Crystal  Symmetry  Case  Method  Remark  Result
ScVCr2O6  R3  -  HSE06  -  lattice parameter a 5.077 Å; cell length c 13.71 Å
IrNiCu2Al4  Cmm2, #35  neutral copper-on-aluminum antisite (site 2 of 3), 32-atom cell  r2SCAN  -  mean radial shift ⟨Δr⟩ of the defect's first neighbours (negative if inward) 0.002 Å; largest host-atom relaxation distance 0.137 Å
Co4B6O13  I-43m, #217  neutral interstitial copper atom, 46-atom cell  HSE06  not the ground state  calculated widest band gap in the vicinity of the Fermi level 2.375 eV; calculated electronic gap between occupied and empty levels 2.375 eV; net magnetic moment of the simulation cell (spin only) 23 μ_B; maximum spin magnetic moment on a single atom 2.621 μ_B
ScNi6P4  P-6m2, #187  neutral phosphorus vacancy (9-fold site), 33-atom cell  mTASK  -  DOS near EF (about ±0.4 eV) 0.466 states/eV per atom
Ba2GeBi5  I4mm, #107  -  r2SCAN  -  lattice parameter a 7.092 Å; cell length c 10.91 Å
Hf3S4Se2  -  yttrium atom occupying a hafnium lattice site in a sheet, 1 in 12  TM  doubtful  electron work function 6.43 eV
TaSn2SSe5  Cm, #8  two-dimensional structure, 2 layers  rVV10  -  energy of cleavage 0.39 J/m^2
ordered Hf0.5Ti1.5Al  P-3m1, #164  niobium atom occupying a hafnium lattice site, 1 in 6  r2SCAN  -  DOS near EF (about ±0.4 eV) 0.903 states/eV per atom
Nb5Si3  Fmmm  Pt substituting for Nb (11-fold site), 1 in 20  HISS  -  DOS near EF (about ±0.4 eV) 0.291 states/eV per atom
TiRuRhIn(110) slab  F-43m, #216  8.8 Å film  r2SCAN+SOC  doubtful: it includes the strain energy of another functional's geometry  specific surface energy 2.02 J/m^2
Hf4NbC2N3  Cm  (010) surface, 9.0 Å film  r2SCAN  -  electron work function 2.51 eV
Zr2Pt9Sn  P4/mmm, #123  copper atom occupying a platinum lattice site (site 2 of 4), 1 in 18  r2SCAN  -  lattice parameter a 4.007 Å; cell length c 12.11 Å; avg. dopant–NN distance (12 neighbors) 2.828 Å; relative change in volume per atom -0.525 %